DFT results

Ga$_3$AlO$_6$ (Cm, #8), -2% uniaxial strain parallel to [001] by DFT (PBEsol) -> lattice parameter a 12.28 Å, cell parameter along the b axis 3.005 Å, cell parameter along the c axis 5.659 Å, crystallographic density D$_x$ 5.428 g cm⁻³, average nearest-neighbour interatomic distance 1.853 Å, shortest bond length from Ga to its first coordination sphere 1.823 Å